{"compound": "OH-terminated amorphous SiO2 (4.1 OH nm⁻²)", "system": "reaction O-H* + MoCl5 → O-MoCl4* + HCl at a full inhibitor layer of bis(dimethylamino)dimethylsilane (bound by SiMe2(NMe2)2 + H* → SiC4H12N* + C2H7N; 2.1 per nm²), slab cell with a surface area of 1.45 nm²", "method": "r2SCAN+rVV10", "remark": "one patch of a glass that a learned potential made; the slab has a lower form", "reacting H-Cl distance at the transition state [Å]": 1.50, "reacting Mo-O distance at the transition state [Å]": 1.99, "reacting O-H distance at the transition state (shortest of 3) [Å]": 1.01, "reacting O-H distance at the transition state (longest of 3) [Å]": 1.53, "reacting Mo-Cl distance at the transition state [Å]": 2.61}